Calculated properties

According to DFT-PBEsol, BaPbSnO4 (barium lead tin oxide) [Cmcm] has a min. optical phonon freq. at Γ (imag. as negative) of -117.1 cm-1, a ⟨ε∞⟩ of 5.831 and a directionally averaged long-wavelength refractive index of 2.415.

At the PET-MAD-S 1.6 (machine-learned potential) level, Cd3HgTe4 [P-43m] (remark: without LO-TO splitting) shows a maximum zone-center phonon frequency (no LO-TO splitting) of 140 cm-1.